DFT results

Q: What does LAK on r2SCAN geometries give for an In atom (bonded to 6 O; 2.82 Å from the defect) at interstitial H (charge -1; as a hydroxyl; nearest metals Ga at 2.3 Å, Zn at 2.6 Å, In at 2.8 Å, In at 2.8 Å and Zn at 2.9 Å) in InGaZnO4 (amorphous, low density, 5.53 g/cm³) (remark: such values missed their lab check, which had only other elements; a learned potential made the glass; it may ionize in a larger cell; metals trap two of the electrons, and in HSE06 such forms are almost never as stable as charge +1; includes a lasting rearrangement of the glass)?
A: The quadrupole coupling C_Q of ¹¹⁵In is -154 MHz.